crystal  symmetry  functional  volume-normalised absorption cross-section of a small spherical particle in water over 400–700 nm [μm²/μm³]  volume-normalised absorption cross-section of a small spherical particle in water over 700–1350 nm [μm²/μm³]
Ag1 Pd1 Se2  R-3m, #166  DFT (r2SCAN)  34  3.7
Al3 Ni4 Ti1  P4/mmm, #123  DFT (r2SCAN)  14  8.0
Pd1 Zn3  I4/mmm, #139  DFT (r2SCAN)  18  3.8
YZr2B6  P6/mmm  DFT (r2SCAN)  13  8.3